DFT results

low-cristobalite SiO$_{2}$(101) carrying 4.9 single silanol (≡Si–OH) sites per nm², etch step (*O)SiF(CH3)2 + HCl(g) → *OH + SiClF(CH3)2(g) (HCl breaking the last Si-O back bond), periodic slab with a lateral area of 1.63 nm²; HSE06-D3(BJ)//r2SCAN+rVV10 (remark: r2SCAN+rVV10 missed its lab check on barriers); E$_{a}$ (from the adsorbed state) 1.25 eV; E(TS) − E(separated reactants) 0.84 eV; E$_{a}$,rev (from adsorbed products) 0.88 eV